First-principles data

Formula; Case; Functional; Remark; Lowest eigenvalue of the elastic dipole tensor in charge state -2, with the Fermi level at the VBM (positive for lattice expansion) [eV]; Intermediate principal value of the force dipole tensor (elastic dipole, positive for dilation of the crystal) in the -2 charge state, EF at the valence band top [eV]; Largest principal value of the elastic dipole tensor in charge state -2 with the Fermi level at the VBM (positive for lattice expansion) [eV]
ferroelectric orthorhombic HfO₂; Mg–Ti complex (Mg_Hf–Ti_Hf), lowest-energy configuration for each charge state; DD-r²SCAN; not checked against measurements; -4.7; -0.9; 0.4